| Crystal | Space group | Method | Total magnetic moment per atom [μB per atom] |
|---|---|---|---|
| anti-K2NiF4-type Ca$_{4}$P$_{2}$O | - | DFT-r2SCAN | 0.0 |
| Fe5Ni4 | I4/mmm | DFT-r2SCAN | 1.9 |
| HfSbTe | Immm | DFT-r2SCAN | 0.0 |
| CaLaCoNbO$_{6}$ | Pc | DFT-r2SCAN | 0.0 |